[HSE06+D3(BJ)] ordered ZrTe0.75Se0.25 in I4mm: formation energy per atom = -1.2 eV/atom
[optB88-vdW] TaTi2C in P63/mmc (remark: doubtful: it includes the strain energy of another functional's geometry): formation energy per atom = -0.5 eV/atom
[vdW-DF2] MgZr2C in R3m (remark: doubtful: it includes the strain energy of another functional's geometry): formation energy per atom = -0.5 eV/atom
[DFT-r2SCAN] ordered Si0.5Sn0.5O2 in Cmmm: formation energy per atom = -2.2 eV/atom
[DFT-PBEsol] TaW2Ru in F-43m: formation energy per atom = 0.0 eV/atom
[PET-OMAD-S (machine-learned potential)] Nb2V2C3 in R3m: formation energy per atom = -0.5 eV/atom
[rVV10] Ag2CS3 in P2_1/m: formation energy per atom = 0.0 eV/atom
[rVV10] Ge3S2Se3Te in P3m1: formation energy per atom = -0.1 eV/atom
[SevenNet-0 (machine-learned potential)] delafossite CuGaO2 in R-3m: formation energy per atom = -1.4 eV/atom
[DFT-r2SCAN] Pd6InSn in Fm-3m: formation energy per atom = -0.5 eV/atom
[DFT (LDA)] Ge4S3Se3Te2 in P3m1 (remark: doubtful: it includes the strain energy of another functional's geometry): formation energy per atom = -0.1 eV/atom
[DFT-r2SCAN] K2Au2SeS3 in Amm2: formation energy per atom = -0.7 eV/atom